Relaxed structures from a DFT study of H on N's site at the threading edge (a-type) dislocation in AlN (P63mc)

They can include metastable forms and reference structures, such as a clean host or a free molecule. Learned potentials proposed many of the starting structures, and made any amorphous part.

The defect in the dipole's cell (Al340HN339), relaxed in r2SCAN:
680
Lattice="26.4386 0 -0.0002 1.6211 26.9622 -0.0001 0 0 9.9566" pbc="T T T"
Al 24.384 21.952 0.04
Al 23.552 18.79 0.206
N 6.211 8.748 1.85
N 8.986 9.05 1.814
N 20.978 19.068 1.822
N 24.292 21.808 1.844
N 20.02 21.912 1.847
N 22.184 0.13 1.894
N 18.915 0.157 1.896
N 25.501 0.259 1.893
N 2.385 0.432 1.89
N 15.588 0.352 1.892
N 5.699 0.6 1.892
N 12.268 0.559 1.892
N 8.982 0.664 1.893
N 20.567 2.801 1.89
N 23.801 2.819 1.89
N 0.643 2.936 1.891
N 17.326 2.879 1.892
N 3.96 3.107 1.892
N 14.023 3.062 1.893
N 7.319 3.307 1.895
N 10.667 3.288 1.895
N 19.01 5.503 1.888
N 22.185 5.468 1.887
N 25.372 5.515 1.888
N 2.164 5.646 1.893
N 15.808 5.619 1.893
N 12.525 5.838 1.9
N 5.463 5.864 1.9
N 8.987 6.24 1.927
N 20.66 8.178 1.88
N 23.722 8.177 1.88
N 17.62 8.271 1.88
N 26.775 8.271 1.879
N 14.632 8.448 1.876
N 3.338 8.46 1.875
N 11.758 8.729 1.851
N 19.216 10.948 1.873
N 22.193 10.877 1.873
N 25.178 10.934 1.873
N 1.686 11.115 1.873
N 16.276 11.125 1.873
N 4.59 11.365 1.866
N 13.375 11.36 1.867
N 7.489 11.609 1.851
N 10.483 11.605 1.852
N 20.725 13.613 1.868
N 23.672 13.586 1.865
N 17.81 13.803 1.871
N 26.593 13.771 1.871
N 3.06 14.017 1.871
N 14.902 14.026 1.871
N 5.989 14.224 1.865
N 11.977 14.226 1.865
N 8.985 14.295 1.863
N 22.211 16.238 1.857
N 25.083 16.386 1.86
N 19.334 16.458 1.862
N 1.528 16.674 1.872
N 16.428 16.701 1.872
N 4.476 16.867 1.87
N 13.484 16.88 1.871
N 7.473 16.969 1.869
N 10.49 16.972 1.87
N 26.293 19.303 1.866
N 18.06 19.359 1.874
N 2.865 19.498 1.873
N 15.07 19.531 1.875
N 5.91 19.619 1.875
N 12.037 19.636 1.875
N 8.976 19.666 1.875
N 27.476 22.046 1.874
N 16.846 22.124 1.874
N 4.223 22.213 1.881
N 7.392 22.307 1.881
N 10.548 22.324 1.881
N 13.697 22.26 1.881
N 22.151 24.358 1.906
N 25.558 24.537 1.896
N 18.75 24.61 1.893
N 2.45 24.729 1.888
N 15.443 24.82 1.888
N 5.729 24.886 1.887
N 12.196 24.947 1.888
N 8.97 24.969 1.888
Al 22.183 1.944 2.469
Al 18.936 1.974 2.469
Al 25.464 2.054 2.471
Al 2.334 2.221 2.471
Al 15.639 2.151 2.47
Al 5.668 2.401 2.47
Al 12.311 2.362 2.47
Al 8.989 2.476 2.47
Al 20.589 4.602 2.472
Al 23.786 4.618 2.472
Al 0.576 4.727 2.474
Al 17.386 4.681 2.472
Al 3.852 4.892 2.476
Al 14.128 4.853 2.475
Al 7.218 5.097 2.493
Al 10.778 5.077 2.496
Al 19.109 7.3 2.476
Al 22.19 7.264 2.475
Al 25.279 7.31 2.476
Al 1.909 7.434 2.479
Al 16.057 7.414 2.478
Al 4.907 7.625 2.48
Al 13.065 7.605 2.479
Al 7.726 7.929 2.486
Al 10.236 7.913 2.484
Al 20.685 9.967 2.476
Al 23.702 9.966 2.476
Al 17.692 10.067 2.475
Al 26.706 10.063 2.477
Al 14.745 10.249 2.473
Al 3.222 10.254 2.474
Al 6.121 10.519 2.469
Al 11.846 10.506 2.468
Al 8.985 10.747 2.467
Al 19.216 12.732 2.475
Al 22.192 12.652 2.476
Al 25.18 12.712 2.476
Al 1.679 12.907 2.474
Al 16.288 12.923 2.471
Al 13.379 13.149 2.47
Al 4.587 13.151 2.471
Al 7.504 13.358 2.472
Al 10.465 13.356 2.472
Al 23.686 15.336 2.483
Al 20.712 15.377 2.48
Al 17.808 15.595 2.47
Al 26.608 15.551 2.481
Al 3.063 15.809 2.472
Al 14.901 15.821 2.471
Al 6 15.997 2.472
Al 11.963 16 2.472
Al 8.982 16.064 2.472
Al 22.298 17.972 2.469
Al 24.996 18.147 2.472
Al 19.41 18.23 2.465
Al 1.437 18.466 2.47
Al 16.502 18.496 2.47
Al 4.423 18.651 2.47
Al 7.455 18.749 2.47
Al 13.523 18.665 2.47
Al 10.498 18.753 2.47
Al 18.327 21.143 2.469
Al 25.933 21.08 2.465
Al 2.678 21.28 2.465
Al 15.227 21.317 2.466
Al 5.833 21.404 2.467
Al 12.104 21.422 2.467
Al 8.973 21.452 2.468
Al 23.92 23.545 2.46
Al 20.362 23.679 2.467
Al 27.281 23.826 2.463
Al 17.034 23.906 2.464
Al 4.128 23.997 2.465
Al 13.786 24.05 2.466
Al 7.366 24.097 2.467
Al 10.575 24.115 2.467
Al 22.171 26.212 2.466
Al 25.491 26.332 2.468
Al 18.828 26.407 2.467
Al 2.383 26.515 2.468
Al 15.506 26.614 2.467
Al 5.694 26.678 2.467
Al 12.224 26.747 2.467
Al 8.971 26.768 2.467
Al 21.195 20.723 2.58
N 7.695 7.836 4.337
N 10.268 7.825 4.337
N 6.125 10.491 4.349
N 11.842 10.476 4.35
N 8.984 10.717 4.323
N 7.511 13.337 4.347
N 10.457 13.334 4.347
N 22.244 17.988 4.313
N 19.36 18.195 4.338
N 25.044 18.168 4.335
N 18.934 1.994 4.382
N 22.185 1.965 4.381
N 25.466 2.083 4.379
N 15.637 2.177 4.382
N 2.336 2.253 4.38
N 5.672 2.429 4.385
N 12.306 2.389 4.385
N 8.989 2.5 4.385
N 20.591 4.614 4.376
N 23.786 4.634 4.376
N 0.573 4.747 4.377
N 17.389 4.694 4.378
N 3.847 4.915 4.381
N 14.131 4.873 4.382
N 7.232 5.129 4.389
N 10.759 5.111 4.388
N 19.115 7.298 4.368
N 22.191 7.266 4.369
N 25.274 7.312 4.368
N 1.894 7.429 4.365
N 16.072 7.404 4.366
N 4.874 7.601 4.358
N 13.096 7.579 4.359
N 20.684 9.96 4.364
N 23.704 9.961 4.364
N 17.688 10.052 4.363
N 26.709 10.053 4.364
N 3.226 10.236 4.361
N 14.74 10.226 4.362
N 22.194 12.647 4.36
N 19.208 12.717 4.36
N 25.187 12.704 4.361
N 1.691 12.89 4.362
N 16.272 12.897 4.361
N 4.601 13.128 4.357
N 13.364 13.125 4.358
N 23.693 15.346 4.357
N 20.71 15.369 4.355
N 26.612 15.542 4.364
N 17.788 15.563 4.357
N 3.076 15.786 4.36
N 14.885 15.798 4.361
N 6.01 15.98 4.357
N 11.953 15.983 4.357
N 8.982 16.051 4.355
N 1.472 18.447 4.357
N 16.482 18.476 4.36
N 4.439 18.639 4.362
N 7.46 18.743 4.363
N 10.496 18.746 4.363
N 13.514 18.653 4.363
H 23.605 20.52 4.377
N 21.249 20.721 4.355
N 18.325 21.142 4.382
N 26.043 21.084 4.371
N 2.701 21.284 4.374
N 15.226 21.318 4.374
N 5.838 21.41 4.372
N 12.104 21.425 4.372
N 8.975 21.457 4.371
N 23.921 23.589 4.377
N 20.365 23.692 4.39
N 17.036 23.925 4.381
N 27.289 23.862 4.381
N 4.131 24.021 4.378
N 7.369 24.114 4.376
N 10.577 24.13 4.376
N 13.787 24.065 4.378
N 22.17 26.232 4.388
N 18.825 26.436 4.382
N 25.493 26.364 4.38
N 2.387 26.552 4.379
N 15.502 26.641 4.381
N 5.699 26.707 4.38
N 8.973 26.79 4.38
N 12.223 26.768 4.38
Al 7.319 3.332 4.949
Al 10.667 3.314 4.948
Al 12.537 5.845 4.935
Al 5.448 5.872 4.935
Al 8.984 6.295 4.855
Al 8.986 8.99 4.936
Al 18.913 0.181 4.954
Al 22.189 0.154 4.956
Al 25.503 0.289 4.957
Al 15.586 0.379 4.957
Al 2.387 0.463 4.958
Al 5.7 0.624 4.956
Al 12.266 0.582 4.956
Al 8.982 0.683 4.955
Al 20.568 2.818 4.957
Al 23.804 2.84 4.957
Al 17.325 2.9 4.955
Al 0.643 2.962 4.956
Al 3.959 3.134 4.955
Al 14.023 3.086 4.954
Al 19.015 5.511 4.957
Al 22.186 5.478 4.958
Al 25.369 5.527 4.956
Al 15.818 5.627 4.952
Al 2.153 5.659 4.952
Al 20.662 8.175 4.962
Al 23.722 8.176 4.962
Al 17.623 8.262 4.961
Al 26.773 8.267 4.961
Al 3.331 8.446 4.961
Al 14.638 8.431 4.96
Al 6.216 8.712 4.951
Al 11.754 8.693 4.951
Al 19.209 10.935 4.964
Al 22.194 10.87 4.965
Al 25.183 10.925 4.965
Al 1.696 11.099 4.963
Al 16.265 11.103 4.961
Al 4.604 11.341 4.959
Al 13.362 11.334 4.958
Al 7.5 11.579 4.956
Al 10.471 11.575 4.956
Al 20.718 13.601 4.966
Al 23.677 13.584 4.97
Al 17.791 13.776 4.962
Al 26.606 13.756 4.966
Al 3.078 13.993 4.961
Al 14.883 14.001 4.96
Al 6.004 14.203 4.96
Al 11.962 14.204 4.959
Al 8.984 14.278 4.958
Al 22.208 16.253 4.967
Al 19.306 16.429 4.964
Al 25.092 16.401 4.977
Al 1.55 16.655 4.964
Al 16.411 16.677 4.96
Al 4.489 16.85 4.962
Al 13.471 16.862 4.961
Al 7.477 16.957 4.961
Al 10.485 16.961 4.96
Al 20.872 19.045 4.965
Al 18.031 19.341 4.957
Al 26.372 19.308 4.964
Al 2.888 19.494 4.964
Al 15.06 19.52 4.962
Al 5.917 19.617 4.962
Al 12.034 19.63 4.962
Al 8.977 19.664 4.961
Al 24.389 21.839 5.027
Al 20.03 21.898 4.982
Al 16.846 22.131 4.968
Al 27.508 22.077 4.973
Al 4.231 22.228 4.963
Al 7.395 22.318 4.961
Al 10.549 22.332 4.961
Al 13.698 22.268 4.962
Al 22.161 24.384 4.953
Al 18.754 24.635 4.958
Al 25.562 24.564 4.961
Al 2.453 24.762 4.96
Al 15.444 24.842 4.959
Al 5.731 24.91 4.959
Al 8.971 24.987 4.958
Al 12.196 24.964 4.958
Al 23.573 19.019 5.057
N 6.212 8.748 6.828
N 11.757 8.728 6.83
N 8.986 9.049 6.793
N 4.591 11.365 6.845
N 13.374 11.358 6.845
N 7.489 11.609 6.83
N 10.483 11.605 6.83
N 20.72 13.609 6.844
N 23.671 13.6 6.845
N 3.061 14.016 6.85
N 14.899 14.024 6.85
N 5.99 14.223 6.843
N 11.976 14.225 6.843
N 8.984 14.295 6.841
N 22.193 16.246 6.83
N 19.307 16.442 6.846
N 4.48 16.866 6.849
N 13.479 16.88 6.849
N 7.474 16.968 6.848
N 10.488 16.972 6.848
N 20.84 19.023 6.831
N 26.362 19.315 6.849
N 18.014 19.353 6.846
N 24.331 21.903 6.848
N 22.186 0.139 6.873
N 18.915 0.16 6.873
N 15.591 0.348 6.871
N 25.507 0.272 6.869
N 2.387 0.435 6.869
N 5.699 0.601 6.87
N 12.269 0.557 6.871
N 8.983 0.664 6.872
N 20.566 2.804 6.868
N 23.802 2.822 6.869
N 0.645 2.941 6.868
N 17.326 2.88 6.87
N 3.961 3.108 6.87
N 14.023 3.061 6.871
N 7.319 3.307 6.873
N 10.668 3.288 6.873
N 19.009 5.504 6.866
N 22.185 5.47 6.865
N 25.373 5.517 6.867
N 2.165 5.648 6.871
N 15.808 5.619 6.871
N 12.525 5.837 6.878
N 5.463 5.864 6.879
N 8.987 6.24 6.905
N 20.661 8.179 6.858
N 23.722 8.179 6.858
N 17.62 8.27 6.858
N 26.775 8.274 6.858
N 14.631 8.447 6.854
N 3.337 8.461 6.853
N 19.215 10.946 6.851
N 22.194 10.88 6.851
N 25.177 10.939 6.852
N 1.685 11.118 6.852
N 16.274 11.122 6.852
N 17.803 13.795 6.85
N 26.591 13.781 6.851
N 25.079 16.436 6.856
N 1.539 16.675 6.851
N 16.417 16.698 6.851
N 23.508 19.078 6.86
N 2.888 19.5 6.851
N 15.053 19.532 6.851
N 5.917 19.62 6.853
N 12.032 19.637 6.853
N 8.977 19.667 6.853
N 20.108 21.871 6.888
N 16.872 22.115 6.87
N 27.486 22.058 6.873
N 4.227 22.215 6.863
N 7.394 22.308 6.861
N 10.55 22.325 6.861
N 13.704 22.259 6.863
N 22.165 24.374 6.88
N 18.764 24.597 6.873
N 25.576 24.576 6.871
N 2.454 24.736 6.868
N 15.449 24.816 6.868
N 5.73 24.888 6.866
N 12.198 24.947 6.867
N 8.971 24.97 6.866
Al 22.183 1.949 7.447
Al 18.935 1.975 7.446
Al 15.641 2.148 7.448
Al 25.467 2.062 7.448
Al 2.335 2.223 7.449
Al 5.668 2.401 7.449
Al 12.312 2.361 7.449
Al 8.989 2.476 7.449
Al 20.588 4.604 7.45
Al 6.121 10.519 7.447
Al 11.846 10.505 7.447
Al 8.985 10.746 7.445
Al 4.588 13.15 7.449
Al 13.376 13.148 7.448
Al 20.704 15.374 7.447
Al 23.681 15.365 7.447
Al 26.598 15.57 7.446
Al 3.065 15.807 7.45
Al 14.894 15.819 7.449
Al 1.458 18.469 7.447
Al 16.478 18.496 7.448
Al 4.434 18.65 7.449
Al 7.458 18.749 7.449
Al 13.514 18.665 7.449
Al 10.497 18.753 7.449
Al 18.386 21.118 7.442
Al 25.911 21.084 7.412
Al 2.68 21.279 7.442
Al 15.24 21.314 7.445
Al 5.834 21.404 7.446
Al 12.107 21.422 7.446
Al 8.975 21.452 7.446
Al 23.949 23.595 7.421
Al 20.395 23.663 7.442
Al 27.279 23.837 7.436
Al 17.046 23.899 7.444
Al 4.128 24 7.444
Al 13.79 24.049 7.445
Al 7.367 24.097 7.445
Al 10.577 24.115 7.446
Al 22.172 26.22 7.44
Al 18.834 26.4 7.444
Al 25.5 26.354 7.442
Al 2.384 26.521 7.446
Al 15.508 26.611 7.446
Al 5.695 26.68 7.446
Al 12.225 26.746 7.446
Al 8.972 26.768 7.446
Al 23.786 4.621 7.45
Al 0.577 4.729 7.452
Al 17.385 4.681 7.45
Al 3.853 4.893 7.454
Al 14.128 4.852 7.453
Al 7.218 5.097 7.472
Al 10.779 5.076 7.474
Al 19.109 7.3 7.454
Al 22.19 7.265 7.453
Al 25.279 7.312 7.454
Al 1.909 7.436 7.457
Al 16.057 7.414 7.456
Al 4.907 7.626 7.458
Al 13.065 7.604 7.458
Al 7.726 7.928 7.465
Al 10.236 7.912 7.463
Al 20.685 9.969 7.453
Al 23.702 9.968 7.454
Al 17.691 10.065 7.453
Al 26.705 10.066 7.454
Al 14.744 10.247 7.451
Al 3.221 10.256 7.452
Al 19.214 12.729 7.451
Al 22.193 12.658 7.452
Al 25.178 12.72 7.453
Al 1.676 12.912 7.451
Al 16.283 12.918 7.45
Al 7.504 13.357 7.45
Al 10.464 13.355 7.45
Al 17.792 15.583 7.451
Al 6.002 15.996 7.45
Al 11.96 16 7.45
Al 8.982 16.064 7.45
Al 22.221 17.983 7.453
Al 19.343 18.217 7.455
Al 24.987 18.238 7.454
Al 21.479 20.65 7.45
N 19.114 7.297 9.346
N 22.191 7.265 9.347
N 25.275 7.312 9.346
N 1.895 7.429 9.343
N 16.071 7.404 9.344
N 4.875 7.601 9.336
N 13.096 7.579 9.337
N 7.696 7.836 9.316
N 10.268 7.824 9.316
N 17.686 10.05 9.342
N 20.682 9.958 9.342
N 23.704 9.959 9.342
N 26.711 10.051 9.341
N 3.228 10.235 9.339
N 14.74 10.227 9.34
N 6.125 10.491 9.327
N 11.842 10.477 9.328
N 8.985 10.717 9.302
N 22.191 12.64 9.337
N 19.202 12.71 9.338
N 25.191 12.698 9.338
N 1.694 12.887 9.339
N 16.271 12.899 9.34
N 4.602 13.129 9.336
N 13.364 13.126 9.336
N 7.511 13.337 9.325
N 10.457 13.335 9.325
N 20.694 15.345 9.328
N 23.691 15.326 9.328
N 26.622 15.533 9.333
N 17.789 15.569 9.339
N 3.076 15.787 9.34
N 14.886 15.799 9.34
N 6.01 15.981 9.335
N 11.953 15.984 9.336
N 8.982 16.051 9.334
N 22.215 17.915 9.331
N 19.377 18.213 9.338
N 25.036 18.154 9.349
N 1.457 18.451 9.344
N 16.492 18.479 9.344
N 4.433 18.641 9.343
N 7.458 18.743 9.342
N 10.497 18.747 9.342
N 13.518 18.654 9.343
N 21.518 20.736 9.309
N 25.929 21.065 9.343
N 12.111 21.424 9.35
N 8.975 21.457 9.349
N 18.933 1.997 9.36
N 22.185 1.971 9.359
N 25.468 2.087 9.358
N 15.637 2.175 9.359
N 2.336 2.252 9.359
N 5.672 2.428 9.363
N 12.306 2.388 9.363
N 8.989 2.499 9.364
N 20.59 4.616 9.354
N 23.787 4.636 9.354
N 0.574 4.748 9.355
N 17.388 4.695 9.356
N 3.848 4.915 9.359
N 14.131 4.872 9.36
N 7.232 5.128 9.367
N 10.76 5.111 9.367
N 18.401 21.126 9.353
N 2.671 21.28 9.353
N 15.248 21.315 9.352
N 5.83 21.409 9.351
N 23.921 23.647 9.36
N 20.393 23.698 9.364
N 17.05 23.92 9.359
N 27.273 23.859 9.359
N 4.126 24.019 9.356
N 7.367 24.113 9.355
N 10.578 24.129 9.354
N 13.792 24.063 9.356
N 22.169 26.246 9.366
N 18.83 26.432 9.36
N 25.497 26.383 9.36
N 2.385 26.549 9.358
N 15.505 26.638 9.36
N 5.698 26.706 9.359
N 8.973 26.789 9.358
N 12.224 26.767 9.359
Al 8.984 6.295 9.834
Al 18.912 0.187 9.933
Al 22.188 0.163 9.934
Al 25.506 0.296 9.938
Al 15.588 0.377 9.934
Al 2.386 0.462 9.936
Al 5.7 0.623 9.935
Al 12.268 0.58 9.934
Al 8.982 0.682 9.933
Al 20.567 2.82 9.935
Al 23.804 2.842 9.935
Al 17.324 2.901 9.934
Al 0.644 2.963 9.935
Al 3.959 3.133 9.933
Al 14.023 3.085 9.932
Al 7.319 3.332 9.927
Al 10.667 3.314 9.927
Al 19.014 5.511 9.935
Al 22.186 5.478 9.936
Al 25.37 5.527 9.935
Al 15.817 5.627 9.93
Al 2.154 5.659 9.931
Al 12.537 5.844 9.913
Al 5.448 5.872 9.913
Al 20.661 8.173 9.94
Al 23.722 8.174 9.94
Al 17.622 8.261 9.94
Al 26.773 8.266 9.939
Al 3.332 8.445 9.939
Al 14.638 8.431 9.939
Al 6.216 8.712 9.929
Al 11.754 8.693 9.929
Al 8.986 8.99 9.915
Al 19.207 10.93 9.942
Al 22.193 10.864 9.943
Al 25.185 10.921 9.943
Al 1.698 11.097 9.94
Al 16.265 11.103 9.94
Al 4.604 11.342 9.937
Al 13.362 11.335 9.937
Al 7.5 11.58 9.934
Al 10.471 11.575 9.934
Al 20.711 13.586 9.944
Al 23.678 13.569 9.944
Al 26.61 13.749 9.941
Al 17.792 13.778 9.94
Al 3.079 13.993 9.939
Al 14.883 14.002 9.938
Al 6.005 14.203 9.938
Al 11.962 14.204 9.938
Al 8.984 14.279 9.936
Al 22.193 16.19 9.949
Al 19.314 16.433 9.938
Al 25.1 16.359 9.937
Al 1.548 16.653 9.941
Al 16.412 16.678 9.939
Al 4.488 16.851 9.941
Al 13.472 16.862 9.94
Al 7.477 16.958 9.939
Al 10.485 16.961 9.939
Al 20.917 19.072 9.896
Al 18.045 19.343 9.94
Al 26.346 19.301 9.941
Al 2.879 19.491 9.943
Al 15.066 19.52 9.942
Al 5.914 19.617 9.941
Al 12.036 19.631 9.941
Al 8.977 19.664 9.94
Al 20.13 21.885 9.892
Al 16.883 22.123 9.929
Al 27.471 22.071 9.935
Al 4.217 22.225 9.939
Al 7.391 22.317 9.939
Al 10.552 22.331 9.938
Al 13.709 22.265 9.937
Al 22.156 24.41 9.935
Al 18.764 24.629 9.935
Al 25.57 24.595 9.943
Al 2.448 24.758 9.938
Al 15.45 24.837 9.936
Al 5.728 24.907 9.937
Al 8.971 24.985 9.936
Al 12.198 24.962 9.936
